DFT results

Calculations on an O atom (bonded to 1 In, 1 Ga and 2 Zn; 3.37 Å from the defect) at an O vacancy (charge +2; the missing O was bonded to 1 Ga and 2 Zn; nearest metals Ga at 2.5 Å, Zn at 2.8 Å, Zn at 2.9 Å, In at 3.0 Å and Ga at 3.7 Å) in a-InGaZnO4 at a low density of 4.75 g/cm³ with HSE06 on r2SCAN geometries (remark: such values missed their lab check; a learned potential made the glass) yield a quadrupole coupling C_Q of ¹⁷O of 3.12 MHz.